Computed values

Task: estimate the RPBE//rev-vdW-DF2 result for SiFN(CH3)2(a) → SiN(CH3)2(a) + F(a) on the Si-terminated (111) face of TiSi2, Strukturbericht C54 (remark: not checked against measurements).
Answer: ΔE_rxn (species adsorbed separately) 0.28 eV

Task: estimate the r2SCAN+rVV10 result for the etch step *GaCl2 + HF(g) → *GaCl2-F + H (on 1 N) (HF splitting its H-F bond) on GaN(0001), with three Cl for every four top Ga atoms (1.05 nm² slab cell) (remark: not checked against measurements; other bonds change too; the polar slab has an unscreened field; the product isn't quite the equation's).
Answer: energy of the product relative to the separated reactants 0.37 eV

Q: What does r2SCAN+rVV10 give for the reaction SiH4 → SiH3* + H* (dissociative adsorption) on uncovered Rh(111) surface (in-plane supercell area 0.99 nm²) (remark: not checked against measurements; other bonds change too; r2SCAN+rVV10's magnetism here may be an artefact)?
A: The E(product) − E(separated reactants) is -3.89 eV.

Q: What does RPBE//rev-vdW-DF2 give for CH2* → CH* + H* on W(110) (remark: not checked against measurements)?
A: The ΔE_rxn (species adsorbed separately) is -0.92 eV.